Simulation summary

When the reaction Hf(NMe2)4 → HfC8H24N4(H)* (in which the surface's O-H bond parts, with what it took from the surface in brackets; Hf(NMe2)4 = tetrakis(dimethylamido)hafnium) on amine-functionalized monoclinic HfO2(001) bearing 3.8 bridging NH2 and 3.8 bridging OH groups per square nanometer (surface cell area 1.06 nm²) is calculated with optB88-vdW//r²SCAN+rVV10 (remark: r2SCAN+rVV10 missed its lab check on barriers; crowded by its periodic images; the slab has a lower form), the activation energy from the adsorbed state is 0.26 eV and the transition-state energy referenced to the reactants at infinite separation is -1.11 eV.